DFT results

Q: What does r2SCAN+rVV10 give for Mn on the Ta site in trirutile-type nickel tantalate (site fraction 1/8) (remark: doubtful: it includes the strain energy of another functional's geometry)?
A: The substitution energy E_sub is 5.55 eV.